{"formula": "Re6/Ag(111)", "case": "most stable cluster geometry obtained, surface reaction not included", "xc": "RPBE", "remark": "the same calculation in r2SCAN+rVV10 missed its lab check; rests on an intact structure that is metastable against reacting with the surface", "detachment energy of one atom to an isolated adatom [eV]": 4.78}